HSE06 (relaxed in HSE06) run on N on O's site in amorphous Ga-Zn oxide (Ga:Zn = 1:1), at an O site originally bonded to Ga at 1.85 Å, Ga at 1.86 Å, Ga at 1.87 Å (remark: a learned potential made the glass; not checked against measurements, and a related check on crystals missed; one site in one model) finished: reaction energy of filling the O vacancy (negative if favourable) (from ½N2, charge 0 when empty and -1 when filled, Fermi level at the conduction band minimum) = -0.20 eV, reaction energy of filling the O vacancy (negative if favourable) (from ½N2, charge +2 when empty and -1 when filled, Fermi level at the conduction band minimum) = -2.07 eV
DFT-r2SCAN run on F occupying the oxygen site in amorphous 1:3:2 In-Ga-Zn oxide, at the position of a host O atom formerly bound to Ga (1.85 Å), Ga (1.87 Å) and Ga (1.89 Å) (remark: a learned potential made the glass; not checked against measurements; one site in one model) finished: reaction energy of filling the O vacancy (negative if favourable) (from ½F2, charge +2 when empty and +1 when filled, Fermi level at the conduction band minimum) = -3.31 eV